Calculations on Mg5In2Ga4O8(PO4)4 [#12] with r²SCAN yield a magnetization M of 0.00 μ_B/atom. Calculations on Mg4AsTe2I [I-42m] with r2SCAN+rVV10 yield a magnetization M of 0.00 μ_B/atom. Calculations on KS9 [#5] with r2SCAN+rVV10 yield a magnetization M of 0.00 μ_B/atom. Calculations on the Ba2Sn2Bi (010) surface [#65] with r2SCAN+rVV10 yield a work function Φ of 3.55 eV. Calculations on Mg3Co6IrZnP6 [#166] with r²SCAN yield a magnetization M of 0.00 μ_B/atom. Calculations on hafnium silicate (HfSiO4) [#14] with r²SCAN yield a magnetization M of 0.00 μ_B/atom. Calculations on HfBe2 [P6/mmm] with r2SCAN+rVV10 yield a crystal density of 8.37 g cm⁻³, a cohesive energy of the solid of 5.01 eV/atom and a density of states at the Fermi level of 0.491 per eV per atom. As measured, HfBe2 (P6/mmm) has a density of 8.322 g/cm³ (X-ray density). Calculations on Cu5TeS2 [#36] with r²SCAN yield an elastic shear modulus of 17 GPa and a Young's modulus E of 47 GPa. With r2SCAN+rVV10, we obtain for Ag3Al2V3O12 [#230] a bulk elastic modulus of 128 GPa. Calculations on D022 TaNi3 [I4/mmm] with r2SCAN with the RPA's correction yield a RPA-corrected mean E_vac for a set of vacancies of 1.80 eV. Calculations on Rb4Bi2Si2O7(CO3)2 [C2] with r2SCAN+rVV10 yield an electron density-of-states effective mass of 1.04 m_e, a hole DOS mass of 3.90 m_e, a minimum interband spacing to the next-higher band over near-edge electron states of 0.14 eV, a smallest principal value of the conduction-band effective mass tensor of 0.84 m_e, an electron effective mass in the heaviest direction of 1.42 m_e and an absolute CBM offset between spin channels of 0.00 eV. With r²SCAN, we obtain for Ni2In2O7 [#2] a bulk elastic modulus of 116 GPa. With r2SCAN+rVV10, we obtain for GdO [P-3m1] a crystal density of 8.20 g cm⁻³, a ΔE vs. competing phases of 39 meV/atom, a cohesive energy of the solid of 6.67 eV/atom and a density of states at the Fermi level of 0.13 per eV per atom. Calculations on Mg2ZnTe3O12 [#13] with HSE06 yield a cell volume per atom of 11.1 Å3/atom. With r²SCAN, we obtain for La3Lu3MoSn2 [#189] a formation enthalpy of -0.46 eV/atom. With r2SCAN+rVV10, we obtain for SbTe3 [#164] a formation enthalpy of -0.01 eV/atom.